DFT results

1. CdSbInS4 in I-4: PBEsol density 4.311 g/cm³, mean distance to the nearest neighbour 2.511 Å, lattice constant a 5.624 Å, lattice constant c 11.62 Å, mean distance from the In site to its 4 nearest neighbours 2.476 Å